Calculated properties

BaIn3Ga in I4mm was studied in DFT (r2SCAN), where its imaginary part of the interband dielectric function at 3 eV equals 14 and its imaginary part of the interband dielectric function at 5 eV equals 4.1. Lu4Hf3O12 in P-1 was studied in DFT (r2SCAN), where its spin-orbit-corrected cohesive energy E_coh equals 7.47 eV/atom. Within DFT (r2SCAN), Ag2CdCl6Li in R3 is found to have an E_form of -1.10 eV/atom. SbY2 in I4/mmm was studied in r2SCAN+rVV10, where its net magnetic moment μ equals 0.34 Bohr magnetons per atom. MnGa2Se2S2 in C2 was studied in DFT (r2SCAN), where its separation of the two highest valence bands in the VBM spin channel equals 0.07 eV. Bi2Cs2LuNa in Ibam was studied in r2SCAN+rVV10, where its Bader partial charge averaged over Cs sites equals 0.68 e, its Bader partial charge averaged over Na sites equals 0.79 e, its Bader partial charge averaged over Lu sites equals 1.53 e and its Bader partial charge averaged over Bi sites equals -1.84 e. Within DFT (r2SCAN), Al2CePd2 in P4/nmm is found to have an Al 3p electron count per atom (filled states) of 2.0 and a normalized first moment of the occupied Al 3p projected density of states about E_F of -2.65 eV. MnCl2·4H2O in P21/c was studied in r2SCAN+U+rVV10, where its Cl 3p electron count per atom (filled states) equals 5.7 and its VBM-referenced center of mass of the occupied Cl 3p partial DOS equals -1.91 eV.